Q: What does DFT (PBE) give for YNi12B6 (R-3m)?
A: The atomic volume is 10.0 Å^3/atom.

Task: estimate the AM05 result for TiO2 (P3121) (remark: doubtful: it includes the strain energy of another functional's geometry).
Answer: energy per atom referenced to the P6222 structure 0.02 meV/atom

Task: estimate the DFT (PBE) result for Sm4Fe3B5 (C2/m).
Answer: lattice parameter a 11.93 Å, unit-cell parameter b 3.958 Å, lattice parameter c 8.804 Å and β (conventional cell) 104.9 deg

Task: estimate the DFT (PBE) result for SrNi4Ga8 (I4/mmm).
Answer: lattice parameter a 8.730 Å and lattice parameter c 5.166 Å

Task: estimate the DFT (PBEsol) result for α-Si3N4 (P31c) (-1% biaxial strain in the (11-20) plane).
Answer: out-of-plane strain ε_⊥ for the (11-20) orientation 0.697 %

Q: What does optB88-vdW give for BaTiO3 (Amm2)?
A: The theoretical band gap is 2.16 eV.
In experiments on BaTiO3 (tetragonal, P4mm), the band gap is 3.3 eV.

Q: What does WC give for BaCaCu2O4 (Amm2) (at 8 GPa)?
A: The atomic volume is 13.4 Å^3/atom.

Task: estimate the DFT (PBE) result for PdPtCo2O4 (C2/m) (+2% uniaxial strain along [001]).
Answer: lattice parameter a 11.99 Å, unit-cell parameter b 2.842 Å, lattice parameter c 5.044 Å, ρ 9.431 g/cm³, mean NN distance 1.936 Å and minimum first-shell coordination distance d_min of Pt 2.002 Å

Q: What does DFT (PBEsol) give for Hf2ZrGeO8 (I-42m)?
A: The ρ is 8.386 g/cm³, the mean NN distance is 1.937 Å, the lattice parameter a is 4.973 Å, the lattice parameter c is 10.39 Å and the average nearest-neighbor distance at the 4-coordinate Ge site is 1.784 Å.

Q: What does DFT (PBEsol) give for an atomically thin sheet of Pt3TeSSe4 (remark: doubtful)?
A: The conduction band minimum below the vacuum level is 4.60 eV.

Task: estimate the MS2 result for zinc-blende InSb (F-43m).
Answer: incompressibility 43 GPa
Experimentally, it has a bulk modulus of 45.6 GPa (zincblende, ultrasonic).

Q: What does DFT (PBEsol) give for Li2PdBr4 (P4/mmm) (remark: without LO-TO splitting)?
A: The ω_max(Γ) is 281 cm^-1.